| formula | space group | theory | excess enthalpy over a mechanical mixture of I$\bar{4}$ Ag$_2$CuPSe$_4$ and I$\bar{4}$ Ag$_2$CuAsSe$_4$ [meV/atom] |
|---|---|---|---|
| Ag$_4$Cu$_2$AsPSe$_8$ | C2 | DFT-PBEsol | 2.159 |